DFT results

Ga₄Al₆Sn (space group I4/mmm), wavelength: 633, thickness: 10 / GGA-PBE / lowest of the three principal plasma energies 7.64 eV / R at 633 nm 93 % / negative of the ratio of the real to the imaginary part of the permittivity at 633 nm 3.67 / lightness L* 97 / color coordinate a* 0.00 / b* (yellowness/blueness) 0.00
NaNiAs (space group P4/nmm), wavelength: 633, thickness: 10 / GGA-PBEsol / lowest of the three principal plasma energies 2.78 eV / imaginary part of the interband dielectric function averaged over 800–2500 nm 8.6